Simulation summary

tetragonal Be2 Eu1 N2 (I4/mcm)
functional: r2SCAN+rVV10
remark: the magnetic order is undecided
net magnetic moment μ: 1.40 μB/atom